First-principles data

A substitutional nitrogen impurity at the phosphorus site (site 1 of 8) in Al₃Ga₃B₂P₈ (space group R3m) (1 in every 24 substituted) was studied in r²SCAN+D3(BJ), where its energy of substitution equals 0.16 eV.